DFT results

Task: estimate the DFT-PBEsol result for rhombohedral MgZn3STe3 (R3m) (remark: doubtful).
Answer: total (electronic + ionic) dielectric constant 11